| compound | space group | functional | formation energy [eV/atom] | lab value |
|---|---|---|---|---|
| wurtzite-stannite Cu2GeHgS4 | - | r2SCAN meta-GGA | -0.4 | - |
| CoGeTe | Pbca | r2SCAN meta-GGA | -0.1 | - |
| RhSi3Tm | I4mm | r2SCAN meta-GGA | -0.8 | - |
| LaPd2 | P6/mmm | DFT (PBE) | -0.7 | - |
| CCl12Zr6 | R-3 | r²SCAN+rVV10 | -2.0 | - |
| LaPt3 | I4_1/amd | r2SCAN meta-GGA | -1.0 | - |
| Li4NaRbSb2 | R-3m | r²SCAN+rVV10 | -0.7 | - |
| PdSb2Tb | P4/nmm | r2SCAN meta-GGA | -0.9 | - |
| CdSmSn | I4/mmm | r2SCAN meta-GGA | -0.6 | - |
| alpha-AsF6Na | - | r2SCAN meta-GGA | -2.6 | - |
| YZrSi2 | P21/m | r2SCAN meta-GGA | -0.9 | - |
| LaSiTc | P2_13 | r2SCAN meta-GGA | -0.3 | - |
| NiH | Fm-3m | r2SCAN meta-GGA | 0.0 | formation enthalpy -4.4 kJ/mol |
| Mg2Zr3 | P-3m1 | r²SCAN+rVV10 | 0.1 | - |
| double perovskite InO6Sr2Ta | - | r2SCAN meta-GGA | -3.0 | - |
| wolframite-type O4ScTa | - | r2SCAN meta-GGA | -3.5 | - |